At the r2SCAN+rVV10 with HSE06 band edges level, a niobium ditelluride (10-1) [C2/m] contact on Y3TaO7(010) [C2221], coincidence cell 2 (remark: this method failed a lab check: a barrier's change between two metals on one substrate) shows an n-SBH of 2.14 eV and a p-SBH of 2.93 eV.
According to r2SCAN+rVV10, the rhodium(111)/magnesium fluoride (110) interface has an equilibrium interface separation deq of 2.21 angstrom.
At the r2SCAN+rVV10 level, Pnma LaScO3(001) on Pm-3m BaSnO3(110) shows a work of separation W_sep of 3.23 J/m2, a shortest interatomic distance across the interface of 2.03 angstrom and an interface dipole potential of -0.183 eV.
At the a dielectric-dependent hybrid + spin-orbit coupling level, the PbZrxTi1−xO3 (x = 0.75)/Sr0.5Pb0.5Hf0.75Ti0.25O3 heterojunction grown on PbZr0.75Ti0.25O3(001) (remark: this method failed a lab check: barrier for electrons) shows a conduction band step from PbZr0.75Ti0.25O3 to Sr0.5Pb0.5Hf0.75Ti0.25O3 of 0.263 eV.
At the r2SCAN+rVV10 with HSE06 band edges level, a Sr2GeSe4(100) [Ama2]/gallium nitride (110) [F-43m] heterostructure shows a valence band step from GaN to Sr2GeSe4 of 0.378 eV and a conduction band step from GaN to Sr2GeSe4 of 0.00719 eV.
At the r2SCAN+rVV10 level, beryllium oxide (10-10) [P63mc] covered by platinum monogermanide (011) [Pnma] shows a shortest interatomic distance across the interface of 2.03 angstrom and an interface dipole potential of 0.762 eV.
According to r2SCAN+rVV10 with HSE06 band edges, a PZT 50/50 (110) [I4mm] [perovskite (100)]/tellurium(10-10) [P3121] heterostructure has a valence band step from Te to Pb2ZrTiO6 of -1.30 eV.
According to a dielectric-dependent hybrid + spin-orbit coupling, the lead zirconate/Ba0.5Pb0.5Zr0.75Hf0.25O3 heterojunction grown on PbSnO3(001) has a valence band step from Ba0.5Pb0.5Zr0.75Hf0.25O3 to PbZrO3 of 0.363 eV, a calculated band gap of PbZrO3 of 3.48 eV and a calculated band gap of Ba0.5Pb0.5Zr0.75Hf0.25O3 of 4.19 eV.
According to r2SCAN+rVV10, palladium(111) [Fm-3m] covered by molybdenum ditelluride (001) [P21/m] has a work of separation W_sep of 1.84 J/m2, a shortest interatomic distance across the interface of 2.58 angstrom and a contact potential difference of -0.564 eV.
According to r2SCAN meta-GGA, a bismuth contact on silicon(110) has an interfacial energy of 0.643 J/m2.
According to r2SCAN+rVV10, Ba2BiSbO6(10-14) [R-3] covered by aluminum(110) [Fm-3m], coincidence cell 2 has a shortest interatomic distance across the interface of 1.75 angstrom and an interface dipole potential of 0.476 eV.
According to r2SCAN+rVV10, molybdenum(110) [Im-3m] covered by tungsten(110) [Im-3m], coincidence cell 2 has a work of separation W_sep of 6.48 J/m2, a shortest interatomic distance across the interface of 2.72 angstrom and a contact potential difference of 0.319 eV.